Calculated properties

Compound	Symmetry	System	Functional	Result
HfZrN	P2/m	-	HSE	electronic density of states near the Fermi level (within about 0.4 eV) 0.505 states/eV per atom; mixing energy relative to Hf$_{2}$N and Zr$_{2}$N in the P$\bar{3}$m1 structure -1.899 meV/atom
Mn$_{4}$ZnN$_{3}$	P6$_{3}$/mmc	-	GGA-PBEsol	electronic density of states near the Fermi level (within about 0.4 eV) 0.608 states/eV per atom; DOS spin polarization near E$_{F}$ -20.53 %; largest local magnetic moment (spin contribution) 2.251 Bohr magnetons
Ti$_{3}$TaRu$_{2}$	P4/mmm	neutral Ta$_\text{Ru}$ defect, 24 atoms/cell	r2SCAN+SOC	electronic density of states near the Fermi level (within about 0.4 eV) 0.783 states/eV per atom
Sr$_{2}$Ag$_{4}$Zn$_{3}$In	P$\bar{4}$m2	neutral Zn$_\text{Ag}$ defect (site 2 of 3), 30 atoms/cell	HSE	electronic density of states near the Fermi level (within about 0.4 eV) 0.410 states/eV per atom
Ti$_{4}$Ni$_{4}$Ge$_{3}$Si	Pm	-	GGA-PBEsol	electronic density of states near the Fermi level (within about 0.4 eV) 0.538 states/eV per atom
Ta2WSi2	P4/mbm	neutral Ta-on-W antisite, 30-atom cell	GGA-PBEsol	electronic density of states near the Fermi level (within about 0.4 eV) 0.545 states/eV per atom
Ca$_{3}$AlO	Pm$\bar{3}$m	Fe$_\text{Al}$ defect, 12.5% Fe doping	GAM	electronic density of states near the Fermi level (within about 0.4 eV) 0.544 states/eV per atom; largest local magnetic moment (spin contribution) 3.097 Bohr magnetons
Hf$_{3}$Zr$_{3}$TiN$_{8}$	R$\bar{3}$m	neutral C$_\text{i}$ defect, 60 atoms/cell	GGA-PBEsol	electronic density of states near the Fermi level (within about 0.4 eV) 0.210 states/eV per atom